Q: What does LAK give for Ca5Ir (space group Pnma) (r2SCAN structure, axes c < a < b)?
A: The Sharvin conductance per unit area through the (001) plane is 0.256 ×10¹⁵ S/m², the Sharvin conductance per unit area through the (100) plane is 0.263 ×10¹⁵ S/m², the Sharvin conductance per unit area through the (010) plane is 0.242 ×10¹⁵ S/m², the Sharvin conductance per unit area through the (110) plane is 0.256 ×10¹⁵ S/m², the Sharvin conductance per unit area through the (101) plane is 0.248 ×10¹⁵ S/m² and the Sharvin conductance per unit area through the (011) plane is 0.257 ×10¹⁵ S/m².

Task: estimate the PBEsol ΔSCF on r²SCAN+rVV10 geometries result for a C atom (bonded to 2 N and C; one of 2 alike) of gaseous bis(N,N'-diisopropylacetamidinato)magnesium (Mg(iPr-amd)2) (isolated molecule) (remark: its lab check passed, but lacked some of these elements).
Answer: C 1s binding energy (referenced to the vacuum level, calibrated to one measured line) 291.61 eV and C 1s chemical shift referenced to the carbon atom bonded to 4 H in the free CH₄ molecule 0.77 eV

Q: What does DFT (r2SCAN) give for a Pt-on-Ga substitution in InGaZnO₄ (space group No. 10) (with its cations ordered, net spin 1 μB at charge +2 and 0 μB at charge +1) (remark: one charge would lose its carrier to a band; such values missed their lab check)?
A: The 1D effective phonon energy ħΩ, charge +2, +2/+1 CCD is 20 meV, the Franck–Condon shift dFC in charge state +1, from the geometry of charge state +2 is 0.77 eV, the Huang–Rhys factor in charge state +1, starting from the geometry of charge state +2 is 25, the 1D effective phonon energy ħΩ, charge +1, +2/+1 CCD is 24 meV and the luminescence band width at 0 K for capture of an electron by the defect with charge +2 is 0.42 eV.

Q: What does hybrid DFT (HSE06) give for N replacing O, plus added H, near the interface of an amorphous Al₂O₃ layer on amorphous InGaZnO₄ (2.5 Å into the amorphous InGaZnO4 from interface 1) (remark: one site in one model; a metastable level; the glass itself may hold the carrier; this method missed its lab check)?
A: The thermodynamic charge-state transition energy (+1/0) measured from the valence band top of amorphous InGaZnO₄ is 0.91 eV.